Calculated properties

amorphous SiO2 with 4.1 OH per nm², etch step (*O)SiF3 + H2S(g) → *OH + SiF3(SH)(g) (H2S breaking the last Si-O back bond; once the site has reacted with 2 HF), at the Si that starts bonded to F at 1.56, F at 1.57, F at 1.57 and O at 1.60 Å, whose 1.60 Å bond breaks, 1.45 nm² cell | r²SCAN+rVV10 (remark: not checked against measurements; a better way to the gas may need less; one patch of a glass that a learned potential made; one site of one small amorphous model; the surface is metastable, as it has a lower form) | E_des of the gaseous product 0.55 eV
clean (100) surface of silicon with p(2×2) ordering of buckled dimers, O atom (bonded to N) of intact adsorbed N2O, coverage 0.85 per nm² | r²SCAN+rVV10 (remark: at best metastable, as a reacted form is lower) | bond distance R(O–N) 1.22 Å | height z (z = 0 at the top heavy atom of the adsorbate-free surface) 2.3 Å